Simulation summary

With r2SCAN meta-GGA, we obtain for O_i in ZrNbC2 (R-3m) an E_bind (single O interstitial) of -0.60 eV, a V(host + one O atom) − V(host) of 10.0 Å³ and a difference in total cell magnetic moment (with minus without one interstitial O atom) of 0.00 μ_B. With r²SCAN+rVV10, we obtain for Sc2S (R-3m) a total magnetic moment per atom of 0.00 μ_B/atom.